Relaxed structures from a DFT study of Ta at the Σ17 (410)[001] symmetric tilt grain boundary in fcc Cu

They can include metastable forms and reference structures, such as a clean host or a free molecule. Learned potentials proposed many of the starting structures, and made any amorphous part.

A slab (Cu161Ta), relaxed in r2SCAN with the first 27 atoms held:
162
Lattice="5.3635 -7.3714 0 5.3635 7.3714 0 0 0 35.94" pbc="T T F"
Cu 3.577 -2.036 16.774
Cu 7.152 -2.036 16.774
Cu 5.364 5.335 16.774
Cu 1.789 -0.191 17.088
Cu 5.364 -0.191 17.088
Cu 8.94 -0.191 17.088
Cu 5.364 -5.777 17.466
Cu 3.577 1.594 17.466
Cu 7.152 1.594 17.466
Cu 3.577 -4.198 18.611
Cu 7.152 -4.198 18.611
Cu 1.789 -2.352 18.621
Cu 5.364 -2.352 18.621
Cu 8.94 -2.352 18.621
Cu 3.577 -0.542 18.62
Cu 7.152 -0.542 18.62
Cu 5.364 3.173 18.611
Cu 5.364 6.829 18.62
Cu 5.364 -5.769 19.77
Cu 3.577 1.602 19.77
Cu 7.152 1.602 19.77
Cu 1.789 -0.186 20.148
Cu 5.364 -0.186 20.148
Cu 8.94 -0.186 20.148
Cu 3.577 -2.028 20.471
Cu 7.152 -2.028 20.471
Cu 5.364 5.343 20.471
Cu 5.374 -6.491 6.439
Cu 3.605 0.664 6.448
Cu 7.143 0.661 6.448
Cu 1.893 2.395 6.833
Cu 5.374 2.391 6.837
Cu 8.853 2.39 6.836
Ta 5.368 -3.216 7.097
Cu 3.597 4.146 7.222
Cu 7.152 4.143 7.224
Cu 3.521 -1.493 7.616
Cu 7.222 -1.495 7.615
Cu 5.376 5.892 7.602
Cu 5.373 0.141 8.01
Cu 1.772 0.219 8.032
Cu 8.975 0.214 8.032
Cu 3.617 1.963 8.525
Cu 7.13 1.961 8.526
Cu 5.375 -5.367 8.554
Cu 3.568 -3.644 8.947
Cu 7.178 -3.642 8.944
Cu 5.373 3.731 8.926
Cu 1.775 -1.915 9.37
Cu 5.373 -1.936 9.37
Cu 8.973 -1.914 9.37
Cu 3.585 -0.2 9.81
Cu 7.161 -0.201 9.809
Cu 5.374 7.178 9.813
Cu 1.812 1.531 10.241
Cu 5.372 1.52 10.246
Cu 8.935 1.53 10.24
Cu 5.374 -4.1 10.682
Cu 3.6 3.267 10.681
Cu 7.144 3.265 10.681
Cu 3.573 -2.368 11.109
Cu 7.172 -2.368 11.11
Cu 5.372 4.993 11.117
Cu 1.791 -0.632 11.545
Cu 8.953 -0.632 11.544
Cu 5.372 -0.637 11.555
Cu 5.372 -6.262 11.986
Cu 3.584 1.101 11.992
Cu 7.157 1.101 11.991
Cu 3.58 -4.538 12.415
Cu 7.162 -4.539 12.417
Cu 5.371 2.824 12.433
Cu 5.37 -2.81 12.837
Cu 3.585 4.562 12.84
Cu 7.155 4.562 12.842
Cu 3.579 -1.08 13.272
Cu 7.159 -1.078 13.271
Cu 5.37 6.296 13.276
Cu 1.792 0.667 13.719
Cu 5.368 0.666 13.724
Cu 8.944 0.667 13.717
Cu 5.368 -4.956 14.169
Cu 3.577 2.414 14.174
Cu 7.159 2.414 14.175
Cu 3.579 -3.24 14.588
Cu 7.155 -3.239 14.588
Cu 5.366 4.134 14.589
Cu 1.792 -1.537 15.008
Cu 5.367 -1.539 15.007
Cu 8.941 -1.536 15.008
Cu 5.366 -7.163 15.417
Cu 3.579 0.207 15.416
Cu 7.154 0.207 15.415
Cu 1.788 2.021 15.881
Cu 5.366 2.023 15.885
Cu 8.943 2.019 15.881
Cu 5.365 -3.648 16.421
Cu 3.577 3.723 16.421
Cu 7.153 3.723 16.42
Cu 5.365 -3.642 20.822
Cu 3.577 3.73 20.822
Cu 7.152 3.73 20.822
Cu 1.789 2.025 21.355
Cu 5.365 2.025 21.357
Cu 8.941 2.025 21.355
Cu 5.365 -7.158 21.818
Cu 3.577 0.213 21.819
Cu 7.152 0.214 21.819
Cu 1.789 -1.531 22.236
Cu 5.365 -1.532 22.237
Cu 8.94 -1.531 22.236
Cu 3.578 -3.233 22.648
Cu 7.152 -3.233 22.649
Cu 5.365 4.138 22.648
Cu 5.365 -4.95 23.064
Cu 3.577 2.421 23.063
Cu 7.154 2.421 23.063
Cu 1.791 0.674 23.514
Cu 5.367 0.673 23.515
Cu 8.943 0.674 23.514
Cu 3.58 -1.072 23.967
Cu 7.156 -1.072 23.967
Cu 5.368 6.3 23.966
Cu 5.369 -2.804 24.405
Cu 3.581 4.567 24.402
Cu 7.157 4.567 24.402
Cu 3.582 -4.525 24.816
Cu 7.157 -4.525 24.816
Cu 5.37 2.846 24.815
Cu 5.37 -6.253 25.243
Cu 3.582 1.119 25.242
Cu 7.158 1.119 25.242
Cu 1.794 -0.625 25.691
Cu 5.37 -0.624 25.691
Cu 8.946 -0.625 25.691
Cu 3.582 -2.361 26.14
Cu 7.159 -2.36 26.14
Cu 5.371 5.011 26.14
Cu 5.371 -4.079 26.574
Cu 3.583 3.293 26.572
Cu 7.158 3.292 26.572
Cu 1.794 1.574 26.98
Cu 5.37 1.575 26.979
Cu 8.946 1.574 26.98
Cu 3.582 -0.177 27.396
Cu 7.158 -0.177 27.396
Cu 5.37 7.194 27.397
Cu 1.793 -1.97 27.903
Cu 5.37 -1.971 27.902
Cu 8.946 -1.97 27.903
Cu 3.582 -3.679 28.322
Cu 7.159 -3.679 28.322
Cu 5.37 3.693 28.323
Cu 5.37 -5.402 28.679
Cu 3.582 1.968 28.678
Cu 7.157 1.968 28.678
Cu 1.795 0.255 29.067
Cu 5.371 0.255 29.066
Cu 8.946 0.255 29.067
Cu 3.582 -1.432 29.454
Cu 7.158 -1.431 29.454
Cu 5.37 5.94 29.456
